DFT results

Mg4Te3Se (space group R3m)
functional: r2SCAN and r2SCAN+rVV10
remark: signs depend on the cell's orientation
electronic part of the linear electro-optic coefficient r33: 1.63 pm/V
electronic part of the linear electro-optic coefficient r22: 1.13 pm/V
electronic part of the linear electro-optic coefficient r13: -0.83 pm/V
electronic part of the linear electro-optic coefficient r51: -0.83 pm/V

SrTiGe₂O₇ (space group C2)
functional: r²SCAN
remark: signs depend on the cell's orientation
electronic part of the linear electro-optic coefficient r32: -0.77 pm/V
electronic part of the linear electro-optic coefficient r43: -0.77 pm/V
electronic part of the linear electro-optic coefficient r22: 0.22 pm/V
electronic part of the linear electro-optic coefficient r41: 0.78 pm/V
electronic part of the linear electro-optic coefficient r12: 0.03 pm/V
electronic part of the linear electro-optic coefficient r52: 0.77 pm/V

SrLaGa₃O₇ (space group Cmm2)
functional: r²SCAN
remark: signs depend on the cell's orientation
electronic part of the linear electro-optic coefficient r51: 0.02 pm/V
electronic part of the linear electro-optic coefficient r42: -0.06 pm/V
electronic part of the linear electro-optic coefficient r33: 0.01 pm/V
electronic part of the linear electro-optic coefficient r13: 0.02 pm/V
electronic part of the linear electro-optic coefficient r23: -0.07 pm/V

Ca₄DyO(BO₃)₃ (space group Cm)
functional: r²SCAN
remark: signs depend on the cell's orientation
electronic part of the linear electro-optic coefficient r62: -0.76 pm/V
electronic part of the linear electro-optic coefficient r33: 0.29 pm/V
electronic part of the linear electro-optic coefficient r21: -0.77 pm/V
electronic part of the linear electro-optic coefficient r42: -0.49 pm/V
electronic part of the linear electro-optic coefficient r31: 0.40 pm/V
electronic part of the linear electro-optic coefficient r11: 0.27 pm/V